Calculations on RbLi2AsSe4 (I-42m) with r²SCAN+rVV10 yield a mean Bader charge (Rb) of 0.78 e, a mean Bader charge (Li) of 0.90 e, a mean Bader charge (As) of 0.69 e and a mean Bader charge (Se) of -0.82 e.
With r2SCAN meta-GGA, we obtain for VMnB (P-62m) a mean Bader charge (V) of 1.18 e, a mean Bader charge (Mn) of 0.01 e and a mean Bader charge (B) of -1.18 e.
With r2SCAN meta-GGA, we obtain for Ba6AgZn5 (Cmmm) a mean Bader charge (Ba) of 1.06 e, a mean Bader charge (Ag) of -1.15 e and a mean Bader charge (Zn) of -1.04 e.
With r²SCAN+rVV10, we obtain for CsCuSb2Cl8 (P-1) a mean Bader charge (Cs) of 0.89 e, a mean Bader charge (Cu) of 0.61 e, a mean Bader charge (Sb) of 1.65 e and a mean Bader charge (Cl) of -0.60 e.
Calculations on HfSbSe4 (C2/m) with r²SCAN+rVV10 yield a mean Bader charge (Hf) of 2.08 e, a mean Bader charge (Sb) of 1.15 e and a mean Bader charge (Se) of -0.81 e.
Calculations on Ca2LaPt2 (P21/m) with r2SCAN meta-GGA yield a mean Bader charge (Ca) of 1.31 e, a mean Bader charge (La) of 1.34 e and a mean Bader charge (Pt) of -1.98 e.
With r2SCAN meta-GGA, we obtain for Sr2Rh4Sb3As (P-4m2) a mean Bader charge (Sr) of 1.41 e, a mean Bader charge (Rh) of -0.68 e, a mean Bader charge (Sb) of 0.07 e and a mean Bader charge (As) of -0.32 e.
With r2SCAN meta-GGA, we obtain for La2CrNi3As4 (P-4m2) a mean Bader charge (La) of 1.56 e, a mean Bader charge (Cr) of 0.68 e, a mean Bader charge (Ni) of -0.16 e and a mean Bader charge (As) of -0.83 e.